When CS14 [R-3m] (at 4 GPa) is calculated with HSE06+D3, the calculated Eg is 3.31 eV.